Hf4FeSi (space group P4/mcc) was studied in DFT (r2SCAN), where its magnetic moment equals 0.14 μB per atom.
Within DFT (r2SCAN), Al8Pd4La (space group I4/mmm) is found to have an electrons per atom (filled shells, Al 3p) of 2.1 and a band centre from the Fermi level (filled shells, Al 3p) of -3.83 eV.
Within hybrid DFT (HSE06), SnNiPt2 (space group P4/mmm) is found to have a sizes of the largest moments within atomic spheres (Ni) of 0.91 μB.
Ti5RhPd4 (space group P4/mmm) was studied in DFT (r2SCAN), where its field gradient Vzz (Rh) equals 6.23 ×10²¹ V/m² and its field gradient's asymmetry (Rh) equals 0.00.
Within r²SCAN shifted to the HSE06 gap + spin-orbit coupling, TaTe4I (space group P-1) is found to have a refractive index at long wavelengths of 4.11, an electronic permittivity of 16.9, a refractive index at 589 nm of 3.69, a birefringence at long wavelengths of 0.961, a birefringence at 589 nm of 2.527 and an onset of direct absorption at 1 per μm of 0.68 eV.
In2AgBa3 (space group Cmmm) was studied in DFT (r2SCAN), where its mean Bader basin volume (Ba) equals 30.9 Å³, its mean Bader basin volume (Ag) equals 39.3 Å³ and its mean Bader basin volume (In) equals 44.1 Å³.
Within hybrid DFT (HSE06), NbFr2I2Br4 (space group I4/mmm) is found to have a theoretical band gap of 1.10 eV.
Mn5Li2O10 (space group P-1) was studied in r²SCAN+U, where its electrons per atom (filled shells, Mn 3d) equals 4.9, its band centre from the valence band top (filled shells, Mn 3d) equals -4.43 eV, its electrons per atom (filled shells, O 2p) equals 5.0 and its band centre from the valence band top (filled shells, O 2p) equals -3.89 eV.
MgAgF6 (space group P-31c) was studied in DFT (r2SCAN), where its energy above hull equals 40 meV/atom, its cohesive energy equals 3.22 eV/atom and its density equals 4.20 g/cm³.
C20H8Br2O2 (space group P2_1/c) was studied in r²SCAN+rVV10, where its mean Bader basin volume (C) equals 9.8 Å³, its mean Bader basin volume (H) equals 6.3 Å³, its mean Bader basin volume (O) equals 18.6 Å³ and its mean Bader basin volume (Br) equals 34.1 Å³.
Ca7H12Cl2 (space group P-6) was studied in DFT (r2SCAN), where its elastic constant (C11) equals 96.1 GPa, its elastic constant (C12) equals 25.3 GPa, its elastic constant (C13) equals 23.9 GPa, its elastic constant (C33) equals 104 GPa and its elastic constant (C44) equals 38.2 GPa.
Sr3Al2Ge4 (space group C2/m) was studied in DFT (r2SCAN), where its mean Bader charge (Sr) equals 1.35 e, its mean Bader charge (Al) equals 1.51 e and its mean Bader charge (Ge) equals -1.76 e.
Within HSE06 + spin-orbit coupling, α-SnO (space group P4/nmm) is found to have an electron mass in the lightest direction of 0.25 m_e, an electron mass in the heaviest direction of 0.41 m_e, an electron density of states mass of 0.48 m_e, an effective density of conduction states at 300 K of 8.5e+18 per cm³, a hole mass of 1.3 m_e and a hole mass in the lightest direction of 0.73 m_e.
Within r²SCAN+rVV10, EuSn2O4H2 (space group P2_1) is found to have a formation energy of -1.74 eV per atom.
alpha-CrSr2O4 was studied in r²SCAN+U, where its field gradient Vzz (Sr) equals -3.10 ×10²¹ V/m², its field gradient's asymmetry (Sr) equals 0.65, its quadrupole coupling size (Sr) equals 22.8 MHz, its highest NQR line (Sr) equals 3.67 MHz, its field gradient Vzz (Cr) equals -8.47 ×10²¹ V/m² and its field gradient's asymmetry (Cr) equals 0.42.
Within r²SCAN+rVV10, La4GaTe3 (space group P2/c) is found to have an elastic constant (C46) of 20.4 GPa.
Within r²SCAN + spin-orbit coupling, PaK2RbS4 (space group P2/m) is found to have a valence spin splitting of 0.00 meV, a valence spin splitting coefficient α of 0.00 eV Å, a conduction spin splitting of 0.00 meV and a conduction spin splitting coefficient α of 0.00 eV Å.
Within DFT (r2SCAN), V2CoSe4 (space group C2/m) is found to have an electrons per atom (filled shells, Co 3d) of 7.5, a band centre from the valence band top (filled shells, Co 3d) of -2.75 eV, an electrons per atom (filled shells, V 3d) of 3.8, a band centre from the valence band top (filled shells, V 3d) of -2.07 eV, an electrons per atom (filled shells, Se 4p) of 4.6 and a band centre from the valence band top (filled shells, Se 4p) of -3.57 eV.
Rb2K5O2I3 (space group I4/mmm) was studied in r²SCAN+rVV10, where its electron density of states mass equals 0.35 m_e, its effective density of conduction states at 300 K equals 5.3e+18 per cm³, its distance to the next conduction band equals 0.60 eV, its hole mass equals 2.2 m_e, its hole density of states mass equals 5.3 m_e and its effective density of valence states at 300 K equals 3.1e+20 per cm³.
Within r²SCAN+U, Ca2CoHfO6 (space group P21/c) is found to have a quadrupole coupling size (Co) of 143 MHz, a highest NQR line (Co) of 30.4 MHz, a field gradient Vzz (Hf) of -3.20 ×10²¹ V/m², a field gradient's asymmetry (Hf) of 0.49, a quadrupole coupling size (Hf) of 261 MHz and a highest NQR line (Hf) of 54.5 MHz.
Within DFT (r2SCAN), SnPdTm (space group Pnma) is found to have an interband ε2 (3 eV) of 9.6 and an interband ε2 (5 eV) of 8.8.
Ta5Mo (space group C2/m) was studied in DFT (r2SCAN), where its formation energy equals -0.07 eV per atom.
Sc2Y2Ge2O (space group I4/mmm) was studied in DFT (r2SCAN), where its resistivity times mean free path along worst axis equals 39.0 ×10⁻¹⁶ Ω m² and its spin polarisation of current equals 41 %.
Within DFT (r2SCAN), RuAsSe (space group P2_1) is found to have a nearest neighbours (Ru–As) of 2.39 Å and a nearest neighbours (Ru–Se) of 2.42 Å.
ZrSc2Li2Se6 (space group C2/m) was studied in DFT (r2SCAN), where its energy above hull equals 8 meV/atom, its cohesive energy equals 4.67 eV/atom and its density equals 4.48 g/cm³.
CuNi3Co3 (space group P6_3/m) was studied in DFT (r2SCAN), where its magnetisation equals 1.21 T and its spin polarisation at Fermi level equals -68 %.
ZrNi5 (space group Cmmm) was studied in DFT (r2SCAN), where its volume equals 12.1 Å³ per atom.
Within r²SCAN shifted to the HSE06 gap, ScCuCsF6 (space group Imma) is found to have a refractive index at 589 nm (along a) of 1.50, a refractive index at 589 nm (along b) of 1.44 and a refractive index at 589 nm (along c) of 1.46.
Within r²SCAN+rVV10, HgKAsCl6 (space group P312) is found to have an energy above hull of 76 meV/atom, a cohesive energy of 2.54 eV/atom, a density of 3.40 g/cm³ and a formation energy with spin-orbit coupling of -1.132 eV/atom.
Au6Cu5Sb (space group P2/m) was studied in DFT (r2SCAN), where its electrons per atom (filled shells, Sb 5p) equals 3.7 and its band centre from the Fermi level (filled shells, Sb 5p) equals -4.39 eV.
Pt5NiNb (space group P4/mmm) was studied in DFT (r2SCAN) (remark: metallic, and in good metals electrons carry most of the heat), where its bulk over shear modulus equals 2.41, its longitudinal sound speed equals 4.57 km/s, its transverse sound speed equals 2.36 km/s, its mean sound speed equals 2.65 km/s, its Debye temperature equals 316 K and its minimum lattice thermal conductivity equals 0.83 W/(m K).
Ba4IrAu (space group C2/c) was studied in r²SCAN+rVV10, where its mean Bader basin volume (Ba) equals 43.4 Å³, its mean Bader basin volume (Ir) equals 43.5 Å³ and its mean Bader basin volume (Au) equals 46.0 Å³.